Calculated properties

Sc3As2Te (C2/m) was studied in DFT-r2SCAN, where its enthalpy of formation equals -1.54 eV/atom.